With BLYP, we obtain for InScAl2Sb4 (I-4) (on the lattice of InGaAl2Sb4) a theoretical energy band gap of 0.9 eV.
Calculations on Y3Ir2Zn (P4/mmm) (on the lattice of Y3Ir2Au) with HSE06 yield a theoretical energy band gap of 0.0 eV.
Calculations on Ba2CoGa (R3m) with r²SCAN yield a theoretical energy band gap of 0.0 eV.
With HSE06, we obtain for CaZrTeO6 (P312) a theoretical energy band gap of 4.5 eV.
Calculations on TaVNi6 (Cmmm) (+1% uniaxial strain along [100]) with HISS yield a theoretical energy band gap of 0.0 eV.
With PBEsol, we obtain for MgRh2B2 (I4/mmm) (on the lattice of MgCo2B2) a theoretical energy band gap of 0.0 eV.
With LAK, we obtain for Mg2HgTe3 (Cc) a theoretical energy band gap of 1.8 eV.
Calculations on Heusler NbCo2Al (Fm-3m) (+3% shear strain between [001] and [110]) with PBEsol yield a theoretical energy band gap of 0.0 eV.